crystal & symmetry & functional & remark & alloy formation enthalpy from the Pmm2 parent compounds Ag₄InSnSb₂ and Ag₄GaSnSb₂ [meV per atom] \\
\hline
Ag8InGaSn2Sb4 & Fmm2 & r2SCAN & doubtful: it includes the strain energy of another functional's geometry & 10.27 \\